The (11-20) surface of CdHgTe2 (P3m1) (6.9 Å film) was studied in HSE06 hybrid DFT, where its computed Eg equals 2.09 eV.

The (11-20) surface of CsNaCl2 (R-3m) (8.9 Å film) was studied in SCAN, where its computed Eg equals 5.13 eV.